First-principles data

- SrBiO3 (P21/c), interstitial Li: DFT (r2SCAN) (remark: may include the filling of a band) binding energy (BE) of one additional Li atom 1.06 eV, insertion voltage V_ins (one Li atom added) 1.06 V
- BiAl(BO3)2 (C2), interstitial Li: DFT (r2SCAN) binding energy (BE) of one additional Li atom 0.55 eV, insertion voltage V_ins (one Li atom added) 0.55 V, ΔV on adding one Li atom 11.7 Å^3, M_tot(host cell + one Li atom) − M_tot(host cell) 1 μB